Ga4C3 in C2/m; r2SCAN0; calculated bandgap: 1.9 eV
Ca3IrAl3Si2, (10-10) surface slab, ≈12-Å-thick layer with the outermost Ca substituted by Mg, indices in the ordered crystal's lattice basis; v2-sregTM; calculated bandgap: 0.0 eV